First-principles data

According to r²SCAN, LaPt2CdIn (I-4m2) has a highest Γ-point phonon frequency without LO–TO splitting of 160 cm^-1, a wavenumber of the softest optical phonon of 54 cm^-1 and an in-phase vibration frequency of La and its periodic replicas of 72 cm^-1.

According to r²SCAN, Y2Rh5Zn2 (R-3m) has a highest Γ-point phonon frequency without LO–TO splitting of 305 cm^-1, a wavenumber of the softest optical phonon of 43 cm^-1 and an in-phase vibration frequency of Y and its periodic replicas of 123 cm^-1.

At the r²SCAN level, Li2InSi (F-43m) shows a highest Γ-point phonon frequency without LO–TO splitting of 296 cm^-1, a wavenumber of the softest optical phonon of 112 cm^-1 and a root-mean-square vibrational frequency of 186 cm^-1.

At the r2SCAN+rVV10 level, SnBrCl (Pnma) shows a highest Γ-point phonon frequency without LO–TO splitting of 214 cm^-1.